Simulation summary

| formula | functional | formation energy per atom (E_form) [eV per atom] |
|---|---|---|
| non-crystalline Ga10Te90 (at.%) | r2SCAN+rVV10 | 0.015 |
| non-crystalline In9Se91 | r2SCAN+rVV10 | -0.049 |